Task: estimate the RPBE//rev-vdW-DF2 result for the bond-breaking step RhH(PF3)4* → Rh(PF3)4* + hydrogen adatom on rhodium (111) with a preadsorbed PF3 density of 1.9 nm⁻² (cell cross-section 1.57 nm^2) (remark: the reactant is unbound in this method, so this means little).
Answer: barrier height from the adsorbed reactant to the transition state 0.16 eV

Task: estimate the optB88-vdW//rev-vdW-DF2 result for the elementary step CH3OH* → CH2OH* + H* on Cl-covered Mo(110) with 5.3 preadsorbed Cl atoms per nm² (cell cross-section 1.12 nm^2) (remark: the same calculation in rev-vdW-DF2 missed its lab check on clean surfaces' barriers; the barrier may be too high, as the path starts above the reactants' lowest state).
Answer: barrier height from the adsorbed reactant to the transition state 1.08 eV and transition-state destabilization relative to the clean surface, both energies referenced to the gas (positive = less stable) 0.41 eV

Task: estimate the RPBE//rev-vdW-DF2 result for the dissociation of adsorbed (CH3)2NNH2 into adsorbed CH3N(CH2)NH2 and H on the Ru(0001) surface precovered with 1.9 MeCp ligands per nm² (cell cross-section 1.59 nm^2) (remark: the reactant is unbound in this method, so this means little).
Answer: barrier height from the adsorbed reactant to the transition state 0.78 eV

Q: What does optB88-vdW//rev-vdW-DF2 give for the reaction Ir(Me-amd)(CO)2* → Ir(CH3NC(CH3)NCH2)(CO)2* + H* on Ir(111) precovered with 1.9 Me-amd per nm² (1.61 nm² cell, Me-amd: N,N'-dimethylacetamidinate) (remark: the same calculation in rev-vdW-DF2 missed its lab check on clean surfaces' barriers)?
A: The barrier height from the adsorbed reactant to the transition state is 0.53 eV, the apparent activation energy relative to the gas-phase reactant is -2.58 eV and the transition-state destabilization relative to the clean surface, both energies referenced to the gas (positive = less stable) is 0.26 eV.